Within GGA-PBEsol, In$_{5}$Br$_{3}$I$_{2}$ (C2/m, no. 12) is found to have an electron band mass of 0.22 m₀.

Within HSE, Hf$_{2}$GeSiO$_{8}$ (Cmm2, no. 35) (same cell size and shape as Hf$_{2}$SnSiO$_{8}$) is found to have a calculated smallest direct gap of 4.209 eV.

TaZnAg (P4/nmm) was studied in GGA-PBEsol, where its direction-averaged ω$_{p}$ equals 5.287 eV, its intraband plasma energy for polarisation parallel to the basal plane equals 5.911 eV, its unscreened plasma frequency along c equals 3.740 eV, its direction-averaged resistivity scaling figure of merit (ρ$_{0λ}$) equals 10.78 10⁻¹⁶ Ω m², its ρλ perpendicular to the c-axis equals 8.777 10⁻¹⁶ Ω m² and its ρλ product along [001] equals 19.82 10⁻¹⁶ Ω m².

Within HSE, Sr$_{2}$CuO$_{4}$ (strontium copper oxide) (I4/mmm, no. 139) (at 16 GPa) is found to have a volume per atom of 11.7 Å^3/atom.

Ga2Al2PSb3 (R3m) was studied in HSE, where its volume per atom equals 26.9 Å^3/atom.

the Ba-Pt-Zn-Cd compound Ba$_{2}$Pt$_{2}$ZnCd (C2/m, no. 12) was studied in GGA-PBEsol, where its calculated band gap E$_{g}$ equals 0.00 eV.

Within r²SCAN, FeSi-type ruthenium monosilicide ([110] axis strained uniaxially by -1%) is found to have a volume per atom of 13.0 Å^3/atom.

In the lab, Ti0.5Nb0.5 (alloy, Im-3m) shows a Young's modulus of 85 GPa (polycrystal, annealed 800 °C and water quenched). TiNb (Pm-3m) was studied in GGA-PBEsol, where its N(E) within ~0.2 eV of E$_{F}$ equals 1.914 states/eV per atom, its average electron speed at the Fermi level equals 3.946 10⁵ m/s, its G$_{H}$ equals 5.95 GPa, its Young's modulus (Voigt–Reuss–Hill average) equals 17.61 GPa, its elastic stiffness constant C$_{11}$ equals 170.3 GPa and its elastic stiffness constant C$_{12}$ equals 133.5 GPa.

Within PET-MAD-S 1.6 (machine-learned potential), the Ta-Nb-Au compound Ta$_{2}$NbAu (P4/mmm, no. 123) is found to have a heat of formation of -0.07 eV per atom.

Within PET-MAD-S 1.6 (machine-learned potential), Cd$_{3}$ZnS$_{4}$ (cadmium zinc sulfide) (P-4m2, no. 115) is found to have a directionally averaged lattice thermal conductivity κ$_{L}$ at 300 K of 8.139 W/(m K), a κ$_{L}$ perpendicular to c at 300 K of 8.620 W/(m K), a κ$_{L}$ along the c axis at 300 K of 7.177 W/(m K) and a mean phonon thermal conductivity κ$_{ph}$ at 300 K, excluding phonon-isotope scattering of 8.442 W/(m K).

ZrTiSi (zirconium titanium silicide) (I4/mmm, no. 139) was studied in SCAN (remark: doubtful: it includes the strain energy of another functional's geometry), where its heat of formation equals -0.80 eV per atom.

Within r2SCAN+rVV10, HfSnS$_{2}$Se$_{2}$ (C2/m, no. 12) is found to have a Sn-site bond length averaged over the 6 nearest neighbours of 2.656 Å.

Sc4SnO8 (C2/m) was studied in r2SCAN+D3(BJ) (remark: doubtful: it includes the strain energy of another functional's geometry), where its heat of formation equals -3.35 eV per atom.

Zr$_{3}$TaCN$_{3}$ (Amm2, no. 38) was studied in HSE (remark: doubtful: the k-mesh, or the interpolation on it, may be too coarse), where its N(E) within ~0.2 eV of E$_{F}$ equals 0.236 states/eV per atom.

NbMoSe3Te (P3m1) (-1% biaxial strain in the (0001) plane) was studied in rVV10 (remark: without LO-TO splitting), where its highest-frequency Γ mode without LO–TO splitting equals 291 cm-1.

Within GGA-PBEsol, VHfMoC$_{3}$ (vanadium hafnium molybdenum carbide) (P-3m1, no. 164) is found to have a N(E) within ~0.4 eV of E$_{F}$ of 0.423 states/eV per atom, a G$_{H}$ of 210.4 GPa, a Young's modulus (Voigt–Reuss–Hill average) of 513.8 GPa, an elastic stiffness constant C$_{11}$ of 571.3 GPa, an elastic stiffness constant C$_{12}$ of 159.2 GPa and an elastic stiffness constant C$_{13}$ of 185.6 GPa.

yttrium scandate (Imma, no. 74) was studied in HSE, where its min. optical phonon freq. at Γ (imag. as negative) equals -101.4 cm-1.

Within GGA-PBEsol, MnHfF6 (Fm-3m) is found to have a volume per atom of 17.2 Å^3/atom.

Within HSE, Na$_{2}$Ga$_{2}$Se$_{3}$Te (C2, no. 5) (same cell size and shape as Ag$_{2}$Ga$_{2}$Se$_{3}$Te) is found to have a calculated smallest direct gap of 2.988 eV.

Within GGA-PBEsol, SrSnF$_{6}$ (strontium tin fluoride) (R-3, no. 148) is found to have a heat of formation of -3.05 eV per atom.

Within DFT-LDA, ZnSiS$_{3}$ (R-3, no. 148) (remark: doubtful: it relaxed to a cell whose proportions differ from the given one's by over 8%) is found to have a volume per atom of 16.5 Å^3/atom.

In experiments on Zn2GeO4 (R-3), the band gap is 4.68 eV. Within r²SCAN, Zn2GeO4 (I-42m) is found to have a calculated band gap E$_{g}$ of 2.65 eV.

Within r²SCAN, beta-TaNO (biaxially strained by -0.8% in the (010) plane) is found to have an E$_{strained}$ − E$_{unstrained}$ of 2.171 meV/atom and an avg. in-plane stress (+ = tension) of -4.140 GPa.

MgK$_{2}$ZnH$_{5}$F (I4mm, no. 107) was studied in r2SCAN+D4, where its orientationally averaged effective hole mass (harmonic average) equals 0.530 m₀ and its highest Gamma-point phonon wavenumber of the calculated cell equals 1426 cm-1.